{"formula": "4H-SiC", "sg": "P6_3mc, No. 186", "case": "complex formed by an O dopant on a C site and a C vacancy, 4H polytype, charge +1, spin 1/2, on the hexagonal site of C and the quasi-cubic site of C, about Cs symmetry, nucleus: C with 4 Si at 1.86 to 1.90 Å, 1.89 Å from the atom with the most spin, mean of 2 alike", "xc": "HSE06", "isotropic ¹³C hyperfine coupling constant [MHz]": 6.80, "¹³C anisotropic hyperfine parameter b (A∥ = a + 2b) [MHz]": 1.93, "site spin magnetisation (Voronoi-cell integration) [electrons]": 0.018, "l = 0 projected spin population in the atom's PAW sphere [electrons]": 0.001, "integrated p spin density inside the atomic PAW sphere [electrons]": 0.008}